DFT-r2SCAN predicts that Hf$_2$PtAu$_3$ (P4mm) has a real part of the dielectric function at 633 nm of 14 and an imaginary part of the relative permittivity at 633 nm of 13.